## SiO2/Si(001) (model 2), Si dangling bond (backed by three Si, a centre of the Pb family) near the interface, 1.1 Å into the Si from interface 1, Fermi level at the VBM of Si, against H2 molecules
HISS results
remark: one site in one model; not checked against measurements
ΔE_f (q = +1) from the H-terminated site: 1.15 eV
ΔE_f (q = 0) from the H-terminated site: 1.15 eV
ΔE_f (q = -1) from the H-terminated site: 2.46 eV